Computed values

DFT-r2SCAN predicts that Na4PtIn [P63/mmc] has a spectral width of the hyperbolic region of 0.00 eV, a chroma C* of 13, a lightness L* of 87, an a* value of 1, a color coordinate b* of 13 and a minimum plasma frequency over polarization directions of 4.17 eV.
DFT-r2SCAN predicts that Fe<sub>5</sub>Ni<sub>4</sub>Si<sub>18</sub> [No. 139] has a density of 4.92 g/cc, an energy above the convex hull of competing phases of 48 meV/atom, a cohesive energy of the solid of 4.93 eV atom⁻¹ and an electronic density of states at the Fermi level N(E<sub>F</sub>) of 0.41 per eV per atom.